When the reaction OH* + H2O2 → OOH* + H2O (surface group's replacement) on hydroxylated Al2O3(0001) of the α phase, with 15.3 bridging OH groups per nm² (in-plane supercell area of 1.37 nm²) is calculated with transition-state theory on RPBE//r2SCAN+rVV10 (remark: not checked against measurements; a lower path may exist; the product isn't quite the equation's), the log10 of the rate constant of crossing the barrier in s⁻¹ (from the adsorbed state, 100 °C) is -24.1, the log10 of the rate constant of crossing the barrier in s⁻¹ (from the adsorbed state, 200 °C) is -16.1, the log10 of the rate constant of crossing the barrier in s⁻¹ (from the adsorbed state, 300 °C) is -11.0 and the log10 of the rate constant of crossing the barrier in s⁻¹ (from the adsorbed state, 400 °C) is -7.3.
When the reaction Bi (second layer) + Si (top layer) → Bi (top layer) + Si (second layer) (direct exchange between the top two layers; the two bonded atoms swap places directly, with no adatom or vacancy to help) on clean Si(001)-(2×1) surface (A = 2.36 nm² per surface cell) is calculated with transition-state theory on HSE06-D3(BJ)//r2SCAN+rVV10 (remark: not checked against measurements; its electronic state is in doubt), the log10 of the rate constant of crossing the barrier in s⁻¹ (from an intermediate, 400 °C) is 7.0, the log10 of the rate constant of crossing the barrier in s⁻¹ (from an intermediate, 600 °C) is 8.5, the log10 of the rate constant of crossing the barrier in s⁻¹ (from an intermediate, 800 °C) is 9.4 and the log10 of the rate constant of crossing the barrier in s⁻¹ (from an intermediate, 1000 °C) is 10.0.